Simulation summary

crystal	space group	method	high-frequency dielectric constant	optical index n	optical anisotropy Δn	reflectivity below the band gap	optical polarizability [Å³ per formula unit]
monoclinic Na₂AgF₄	P2₁/c, monoclinic	DFT-HSE06	2.27	1.51	0.126	0.041	6.74
monoclinic Ca₄Ta₂O₉	P2₁/c, monoclinic	DFT-HSE06	3.78	1.94	0.037	0.103	21.9